Computed values

PBE run on HfMoSi (Pnma, orthorhombic) finished: N(E) within ~0.4 eV of EF = 0.434 states/eV per atom